| crystal | space group | system | method | remark | result |
|---|---|---|---|---|---|
| CuNi5Zn2 | I4/mmm | on the lattice of CuNi5Al2 | r2SCAN meta-GGA | - | average distance from each atom to its closest neighbor 2.487 Å; ⟨d⟩ from the Zn site to its 12 NNs 2.502 Å |
| GaAl2P3 | P3m1 | - | GFN1-xTB (tight binding) | - | volume per atom 21.8 Å3/atom |
| C5H4N2Se2 | P2_1/m, no. 11 | - | r2SCAN+D3(BJ)-ATM+SOC | doubtful: it includes the strain energy of another functional's geometry | E_form 0.09 eV per atom |
| NaSbO2 | C2/c, no. 15 | - | DFT (PBEsol) | - | shear sound speed (polycrystalline) 2.190 km/s; ΘD (elastic) 293.2 K |